Computed values

## Nb2Ni (I4/mcm), +0.8% biaxial strain in the (100) plane
DFT-r2SCAN results
DOS near EF (about ±0.2 eV): 1.108 states/eV per atom
E_strained − E_unstrained: 1.727 meV per atom
mean in-plane stress (negative in compression): 2.194 GPa

## NbIrTiAl (F-43m)
r²SCAN+SOC results
remark: not the ground state
DOS near EF (about ±0.2 eV): 0.325 states/eV per atom
largest local spin magnetic moment μ_spin: 1.567 μB
largest single-atom μ_orb (magnitude): 0.022 μB

## Ba₂Li₃Ge (R-3m, rhombohedral), keeping the Ba₂Mg₃Ge lattice
AM05 results
DOS near EF (about ±0.2 eV): 1.091 states/eV per atom

## NiAu₄Ag (P4/mmm, tetragonal)
BEEF-vdW results
DOS near EF (about ±0.2 eV): 0.481 states/eV per atom
isotropic shear modulus μ (Hill approximation): 27.35 GPa
Hill Young's modulus EH: 75.93 GPa
c11: 142.7 GPa
c12: 88.13 GPa
c13: 107.9 GPa

## Mo₃Nb (Cmcm, orthorhombic), keeping the Ta₃Nb lattice
r²SCAN-L results
DOS near EF (about ±0.2 eV): 0.529 states/eV per atom

## ordered GaP₀.₇₅As₀.₂₅ (R-3m, rhombohedral), keeping the In₄P₃As lattice
SCAN+rVV10 results
DOS near EF (about ±0.2 eV): 0.464 states/eV per atom

## ordered Ba₀.₅Ca₀.₅Ag₂Si₂ (Cmmm, orthorhombic)
rMS-RPBEl results
DOS near EF (about ±0.2 eV): 0.305 states/eV per atom

## SrCd₃O₄ (Pm-3m, cubic), keeping the SrCa₃O₄ lattice
WC results
DOS near EF (about ±0.2 eV): 0.185 states/eV per atom

## ordered Sn₀.₂₅Si₀.₂₅Ge₀.₅ (P3m1, trigonal)
DFT-HSE06 results
DOS near EF (about ±0.2 eV): 0.012 states/eV per atom

## NbZrSnSe₆ (R3, rhombohedral)
DFT-r2SCAN results
DOS near EF (about ±0.2 eV): 0.289 states/eV per atom

## ZrMoS₄ (Cm, monoclinic)
r²SCAN+D3(BJ) results
DOS near EF (about ±0.2 eV): 0.542 states/eV per atom

## Cu₂ZnSnSeTe₃ (Cm, monoclinic), +3% (001) biaxial strain
AM05 results
DOS near EF (about ±0.2 eV): 0.094 states/eV per atom

## Pt₃SeS₃Te₂ (P3m1, trigonal), -2.4% (0001) biaxial strain
r²SCAN+D3(BJ) results
DOS near EF (about ±0.2 eV): 0.224 states/eV per atom
E_strained − E_unstrained: 12.34 meV per atom
mean in-plane stress (negative in compression): -3.990 GPa

## anti-CdI2-type dititanium oxide, +2% strain along [1-100], no Poisson relaxation
OFR2 results
DOS near EF (about ±0.2 eV): 0.347 states/eV per atom
Fermi velocity averaged over the Fermi surface: 3.956 10⁵ m/s
E_strained − E_unstrained: 5.396 meV per atom
axial stress under uniaxial loading (tensile positive): 6.785 GPa

## Mg3Pt2Cu (P4/mmm)
DFT-PBEsol results
DOS near EF (about ±0.2 eV): 0.262 states/eV per atom
free-carrier plasma energy averaged over all directions: 6.445 eV
basal-plane Drude plasma energy ħω_p: 6.199 eV
c-axis unscreened plasma energy: 6.913 eV
mean ρ0 × λ over crystal directions: 11.91 10⁻¹⁶ Ω m²
ρλ figure of merit for basal-plane transport: 12.57 10⁻¹⁶ Ω m²

## BaIrF₆ (barium hexafluoroiridate(IV)) (R-3m, rhombohedral), +1.5% (11-20) biaxial strain
v2-sregTM results
DOS near EF (about ±0.2 eV): 0.749 states/eV per atom
spin polarization around the Fermi energy: -99.39 %
largest local spin magnetic moment μ_spin: 0.712 μB

## CaCuIn₂ (Cmcm, orthorhombic), P = 1 GPa
DFT-HSE06 results
DOS near EF (about ±0.2 eV): 0.263 states/eV per atom

## Z-phase TaCrN, -0.5% (100) biaxial strain
rev-vdW-DF2 results
DOS near EF (about ±0.2 eV): 0.357 states/eV per atom
E_strained − E_unstrained: 1.014 meV per atom
mean in-plane stress (negative in compression): -2.750 GPa

## MoV₂TaC₄ (R3m, rhombohedral)
HISS results
DOS near EF (about ±0.2 eV): 0.270 states/eV per atom

## Mg₄IrRhSn₂ (P-6m2, hexagonal)
rVV10 results
DOS near EF (about ±0.2 eV): 0.442 states/eV per atom

## Cu2In (Fd-3m)
r²SCAN+rVV10 results
DOS near EF (about ±0.2 eV): 0.219 states/eV per atom

## AlZr₃ (Pmm2, orthorhombic)
DFT-PBEsol results
DOS near EF (about ±0.2 eV): 0.988 states/eV per atom
Fermi velocity averaged over the Fermi surface: 2.402 10⁵ m/s
free-carrier plasma energy averaged over all directions: 3.192 eV
mean ρ0 × λ over crystal directions: 16.02 10⁻¹⁶ Ω m²

## ordered YAs₀.₂Sb₀.₈ (I4/mmm, tetragonal)
MS-PBEl results
DOS near EF (about ±0.2 eV): 0.126 states/eV per atom

## ordered K₁.₅Na₀.₅N₂F (Cm, monoclinic)
r²SCAN+SOC results
DOS near EF (about ±0.2 eV): 0.442 states/eV per atom